Compound & Space group & Theory & Result & experimental value \\
\hline
orthorhombic Na₂CrO₄ & - & DFT-PBE & formation enthalpy -1.96 eV/atom & formation enthalpy -1329 kJ/mol (orthorhombic, 298 K) \\
LiAlF₄ & No. 14 & DFT-r2SCAN & formation enthalpy -3.64 eV/atom & - \\
HgMn₂O₄ & No. 141 & DFT-r2SCAN & volume 12.2 Å³ per atom & - \\
YRhTe & No. 216 & DFT-PBE & D_calc 7.61 g/cm³; energy above the lowest-energy combination of other phases -55 meV per atom; cohesion energy 5.22 eV/atom & - \\